Computed values

Compound	System	Functional	Remark	298 K enthalpy referenced to the isolated reactants [kJ mol⁻¹]
an intermediate of the gas-phase reaction CoCp2 + Si(OCH3)(OSiH3)3 → Co(CH3O)Cp + Si(OSiH3)3(cyclo[CHCHCHCHCH])	doublet, with both the old and the new bonds; second reactant: a molecular model of a methoxy group; surface modeled: silica	ωB97M-V//ωB97X-D3(BJ)	not checked against measurements	124.0